Simulation summary

Q: What does ωB97M-V/SMD//B3LYP-D4 give for the second transition state in the aqueous cleavage of the Si-O bond of Si(OH)3-OZr(OH)3 (a cluster model of a silicate of Zr) by water (3 further explicit waters, in pure water, associative path; at this point: Si-O breaks)?
A: The Si-O Wiberg bond order (bond to the leaving group) is 0.24, the net atomic charge of the silicon centre from intrinsic atomic orbitals is 1.89 e and the partial charge on the leaving oxygen from intrinsic atomic orbital analysis is -0.84 e.

Q: What does DFT (r2SCAN) give for an In atom (bonded to 5 O; to 6 O without the defect; 2.20 Å from the defect) at an O vacancy (charge +2; the missing O was bonded to 3 In; nearest metals In at 2.1 Å, In at 2.2 Å, In at 2.6 Å, In at 2.7 Å and Zn at 3.6 Å) in amorphous In-Ga-Zn oxide (In:Ga:Zn = 3:1:2) (remark: such values missed their lab check, which had only other elements; a learned potential made the glass)?
A: The ¹¹⁵In nuclear quadrupole coupling constant (C_Q) is -325 MHz and the EFG tensor asymmetry is 0.56.

Q: What does a collision-limit estimate on ωB97M-V//PBE0-D3(BJ) give for the gas-phase reaction ZnCl(NHMe) → ZnCl + NHMe (remark: not checked against measurements)?
A: The log10 of an upper bound on the high-pressure rate constant in s⁻¹ at 200 °C is -15.7, the log10 of an upper bound on the high-pressure rate constant in s⁻¹ at 300 °C is -9.8 and the log10 of an upper bound on the high-pressure rate constant in s⁻¹ at 400 °C is -5.7.

Task: estimate the rev-vdW-DF2//r²SCAN+rVV10 result for HfCl4 adsorbed on a full inhibitor layer of isopropanol (bound by iPrOH → C3H7O* + ½ H2; 3.8 per nm²), less one molecule per cell, on bare Ru(0001) (1.57 nm² cell) (remark: not checked against measurements; the inhibitors move aside, over an unknown barrier).
Answer: molecular adsorption energy (negative if bound) -2.93 eV

Q: What does HSE06 on r²SCAN geometries give for a Ga atom (bonded to 4 O; 3.56 Å from the defect) at interstitial H (charge -1; as a hydroxyl; nearest metals Zn at 2.5 Å, Zn at 2.5 Å, Zn at 3.2 Å, Ga at 3.6 Å and In at 3.6 Å) in underdense amorphous InGaZnO4 of density 4.75 g/cm³ (remark: such values missed their lab check; a learned potential made the glass; metals trap two of the electrons, and in HSE06 such forms are almost never as stable as charge +1; the sign means little, as η is near 1)?
A: The ⁷¹Ga quadrupolar coupling constant C_Q is -14.5 MHz.

Q: What does rev-vdW-DF2//r²SCAN+rVV10 give for the reaction Zr* + 4 F* + CH3OH(g) → Zr vacancy + ZrF3(OCH3)(g) + HF(g) at a top Zr atom (originally bonded to 6 F) on β-phase ZrF4(100) (1.54 nm² cell) (remark: r2SCAN+rVV10 missed its lab check on which materials etch)?
A: The ΔE_overall per atom removed is 2.91 eV.

Task: estimate the DFT (r2SCAN) result for off-center Si on Sc's site in ScSi (space group Cmcm).
Answer: ΔV_rel, 192-site supercell -0.1 Å³, d_min(defect–Si) 2.44 Å, off-centre displacement of the Si defect atom from its site 0.86 Å and net atomic charge of the Si defect atom from Bader analysis -0.46 e

Q: What does r²SCAN ΔSCF on r²SCAN+rVV10 geometries give for a surface Si atom (bonded to 3 Co and 3 Si, and to O of the adsorbate; 0.1 Å below the adsorbate-free surface's top heavy atom) beside intact adsorbed H2O on (111)-oriented CoSi2 with a bare surface ending in the atomic planes Si, Co, Si (coverage 0.91 per nm²) (remark: its lab check passed, but had no case like this)?
A: The binding energy of the Si 2p3/2 photoemission line (zero at the Fermi level, calibrated using one measured line) is 99.56 eV, the silicon 2p3/2 core-electron binding energy shift (ΔCEBE) from the same level in the substrate is 0.17 eV, the initial-state contribution to the Si 2p3/2 core-level shift relative to the substrate peak is 0.28 eV and the relaxation contribution to the Si 2p3/2 chemical shift with respect to the substrate peak is -0.11 eV.

Q: What does hybrid DFT (HSE06) give for Ge on Si's site next to interstitial H in α-quartz SiO2 (space group P3221) (charge 0, spin 1/2, about C1 symmetry, nucleus: O with 1 Si at 1.60 Å and 1 Ge at 1.74 Å, 1.74 Å from the atom with the most spin) (remark: this charge is never the stable one)?
A: The p-orbital spin population in the atom's PAW sphere is 0.071 electrons.

Task: estimate the harmonic transition-state theory on r²SCAN+rVV10//rev-vdW-DF2 result for the decomposition of adsorbed cyclo[CCHCH2CHCHCHCHCH] to adsorbed cyclo[CCCH2CHCHCHCHCH] and adsorbed H on Si-terminated IrSi(011) (cell axes b < a < c) (remark: the same calculation in rev-vdW-DF2 missed its lab check on barriers).
Answer: log10 k_fwd (s⁻¹) at 200 °C 3.7, log10 k_fwd (s⁻¹) at 300 °C 5.6, log10 k_fwd (s⁻¹) at 400 °C 7.0 and base-10 logarithm of the per-site reverse rate constant in s⁻¹ at 300 °C and unit coverages 4.7

Task: estimate the rev-vdW-DF2 result for an adlayer of 1,5-cyclooctadiene on the Ir(111) surface (1.03 nm² cell, cod: 1,5-cyclooctadiene) (remark: not checked against measurements; at best metastable in rev-vdW-DF2; a forced packing, past saturation).
Answer: adsorption energy per adsorbate averaged over the adlayer, 4.8 per square nanometre, negative if bound 0.74 eV

Task: estimate the r²SCAN-D4//ωB97X-D3(BJ) result for the gas-phase ion-pair formation e⁻ + acnac → CH3CCHC(O)CH3⁻ + NMe⁺ (rearranged) + e⁻ (parent molecule: the neutral radical of the 4-methylamino-3-penten-2-onato ligand) (remark: not checked against measurements).
Answer: minimum energy thermochemically required for the reaction at 0 K 10.23 eV